According to HSE06 hybrid DFT, rhombohedral SrZnAsF (space group R-3m, No. 166) has a calculated direct band gap of 1.66 eV and a calculated band gap with SOC of 1.56 eV.

At the r2SCAN meta-GGA level, LaGaTe2 (space group P21/m) shows an atomic volume of 29.9 A^3/atom.

According to HSE06 hybrid DFT, orthorhombic neodymium aluminate (NdAlO3) (space group Imma, No. 74) (remark: 4f levels left out) has a calculated direct band gap of 5.26 eV.

At the r2SCAN meta-GGA level, the (10-11) surface plane of hexagonal FeMoN2 (space group P63/mmc, No. 194) shows an E_vac − E_F of 4.45 eV.